compound, theory, remark, "permeation barrier across the sheet, referenced to the landing site [eV]"
one Ti atom on suspended monolayer 1H-MoS2 where the two S atoms of one column are both exchanged for O, rev-vdW-DF2 on r²SCAN+rVV10 geometries, not checked against measurements; a trap on the path costs more to leave; assumes that the spin changes freely, 2.27